Simulation summary

According to DFT (PBEsol), Y$_2$Zn$_2$Te (P$\bar{6}$m2) has a volume of 23 Å^3/atom.
According to DFT-LDA, Rh2PdZn3 (P4/mmm) (+1% biaxial strain in the (100) plane, other dimensions held) has a calculated energy gap of 0.0 eV.
At the hybrid DFT (HSE06) level, LiAg$_3$O$_2$ (Amm2) (remark: doubtful: the cell and its end members may not have kept one structure) shows a mixing enthalpy with respect to P42/mnm Li$_2$O and P42/mnm Ag$_2$O of -30.98 meV atom⁻¹.
At the DFT (PBEsol) level, BaGeF$_4$ (Amm2) shows a static dielectric constant of 10.
According to SevenNet-l3i5 (machine-learned potential), ilmenite-type ZnSnO$_3$ (biaxially strained by -1.5% in the (0001) plane) has a volume of 12 Å^3/atom.
At the DSH level, YOBr (R$\bar{3}$m) (cell parameters taken from YOCl) shows a calculated minimum direct band gap of 6.556 eV.
At the hybrid DFT (HSE06) level, ordered Mg$_{0.5}$Hg$_{0.5}$S$_{0.75}$Se$_{0.25}$ (P3m1) (cell parameters taken from Mg$_2$Cd$_2$S$_3$Se) shows an average nearest-neighbor distance ⟨d$_{NN}$⟩ of 2.504 angstrom and an average nearest-neighbor distance at the 4-coordinate Hg site of 2.577 angstrom.
According to DFT (PBEsol), LaSc$_3$N$_4$ (P4/mmm) (cell parameters taken from YSc$_3$N$_4$) has an average nearest-neighbor distance ⟨d$_{NN}$⟩ of 2.156 angstrom and an average nearest-neighbor distance at the 6-coordinate La site of 2.348 angstrom.
According to hybrid DFT (HSE06), Ta$_2$Nb$_7$ (C2/m) (biaxially strained by +1% in the (100) plane) has a volume of 18 Å^3/atom.
According to MACE-MPA-0 (machine-learned potential), MnNiCu (I4mm) has a minimum optical phonon frequency ω$_{min}$ at the Γ point (imaginary modes negative) of 192.2 cm-1.
At the PET-OMat-S (machine-learned potential) level, VMnFeSn (F$\bar{4}$3m) shows a volume of 13 Å^3/atom.
According to DFT (PBEsol), KLu$_2$FeS$_6$ (R$\bar{3}$) (remark: without LO-TO splitting) has a maximum zone-center phonon frequency (no LO-TO splitting) of 349 cm-1.
According to MS2, SbNO (Cc) has a volume of 20 Å^3/atom.
At the DFT (PBEsol) level, Ag$_2$PbBr$_4$ (C2/m) (biaxially strained by +1.5% in the (010) plane) shows a minimum optical phonon frequency ω$_{min}$ at the Γ point (imaginary modes negative) of 15.11 cm-1.
According to hybrid DFT (HSE06), ordered BaGa$_{0.5}$Al$_{3.5}$ (P$\bar{4}$m2) has a ΔH$_f$ of -0.3 eV/atom.
According to AM05, ordered Ta$_{0.5}$Nb$_{0.5}$Co$_3$Al$_2$ (I4/mmm) (-2.25% biaxial (001) strain at constant perpendicular cell length) has a density of states within about 0.4 eV of the Fermi energy of 0.535 states/eV per atom.
At the HISS level, Ti$_2$Bi (I4/mmm) (biaxially strained by +1% in the (100) plane) shows an average in-plane normal stress (+ tensile, − compressive) of 1.269 GPa.
At the PBEsol+SOC level, Ni$_2$Pt (P$\bar{3}$m1) shows a density of states within about 0.4 eV of the Fermi energy of 1.497 states/eV per atom, a maximum spin magnetic moment on a single atom of 0.723 Bohr magnetons and a largest absolute orbital contribution to an atom's magnetic moment of 0.060 Bohr magnetons.
At the DFT-LDA level, Ta$_2$VN$_3$ (Cm) shows a density of states within about 0.2 eV of the Fermi energy of 0.107 states/eV per atom.
According to DFT (r2SCAN), Hg$_2$CdTe$_3$ (Imm2) has a minimum optical phonon frequency ω$_{min}$ at the Γ point (imaginary modes negative) of 20.60 cm-1, a lattice thermal conductivity (κ$_{xx}$ + κ$_{yy}$ + κ$_{zz}$)/3 at 300 K of 1.000 W/(m K) and a mean phonon thermal conductivity κ$_{ph}$ at 300 K, excluding phonon-isotope scattering of 1.002 W/(m K).
At the PBEsol+U level, SrCoO$_6$I (P312) shows a hole effective mass (harmonic mean over directions) of 2.712 m0.
At the PET-OMat-S (machine-learned potential) level, Pt$_2$B (P6$_3$/mmc) (remark: without LO-TO splitting) shows a maximum zone-center phonon frequency (no LO-TO splitting) of 477 cm-1.
At the hybrid DFT (HSE06) level, Ta2WN3 (Amm2) shows a calculated energy gap of 0.0 eV.
According to PBEsol+D3(BJ), Na$_3$SrCa$_2$AsSb$_2$ (Amm2) has a calculated energy gap of 1.1 eV.
At the HSE06+D3(BJ) level, PtTe (R$\bar{3}$m) (uniaxially strained by -1.2% along [1$\bar{1}$00]) shows a density of states within about 0.2 eV of the Fermi energy of 0.369 states/eV per atom, a mean Fermi speed of 10.13 10⁵ m/s, a strain energy per atom of 0.764 meV atom⁻¹ and a uniaxial stress (tension positive) of -1.041 GPa.
At the PBEsol+DMFT level, Mo2SnC (P-6m2) shows a largest persistent d-electron local moment in the paramagnet of 0.154 Bohr magnetons, a max. d-shell μ$_{inst}$ of 1.768 Bohr magnetons and a ratio of the quasiparticle effective mass to the band mass of 1.130.
At the DFT (PBEsol) level, Y$_3$LuZn$_2$In$_2$ (P$\bar{4}$m2) shows a ΔH$_f$ of -0.4 eV/atom.
According to DFT (r2SCAN), Hf$_2$Au$_3$Li (P4mm) has a mass per unit volume of 14.72 g cm⁻³, an average nearest-neighbor distance ⟨d$_{NN}$⟩ of 2.808 angstrom, a length of lattice vector a of 3.522 angstrom, a c lattice constant of 8.687 angstrom and an average nearest-neighbor distance at the 10-coordinate Li site of 2.855 angstrom.
According to HSEsol, Ir2Si (Fm-3m) has a minimum optical phonon frequency ω$_{min}$ at the Γ point (imaginary modes negative) of 156.7 cm-1.
According to SCAN+rVV10, TaRuIrRh (Pmmm) has a calculated energy gap of 0.0 eV.
At the DFT (PBEsol) level, LaMn2Ga2 (I4/mmm) (remark: not the ground state) shows a net magnetic moment μ of 1.0 μ_B/atom.
According to DFT (PBEsol), SrAg$_6$F$_8$ (R$\bar{3}$) (uniaxially strained by +3% along [1$\bar{1}$00], zero transverse strain) has an average nearest-neighbor distance ⟨d$_{NN}$⟩ of 2.261 angstrom, a shortest bond length from F to its first coordination sphere of 2.228 angstrom and a maximum distance from F to its first-shell neighbors of 2.887 angstrom.